HSE06 predicts that BeAg2O2 (space group Ibam) has a calculated E_g (direct) of 2.81 eV.

PBE gives NiDy2BaO5 (space group Immm) (remark: 4f levels left out) a calculated E_g (direct) of 1.01 eV.

HSE06+D3 gives BiTeI (bismuth telluroiodide) (space group P3m1) a calculated E_g (direct) of 1.56 eV, a density ρ of 7.21 g cm⁻³ and an energy relative to competing phases of -21 meV atom⁻¹. When it is measured, the density is 6.91 g/cm³ (experimental density). When BiTeI (P-3m1) is measured, the band gap is 0.38 eV.

HSE06 gives Sn3Hf4Te3S8 (space group P3) a calculated E_g (direct) of 0.36 eV.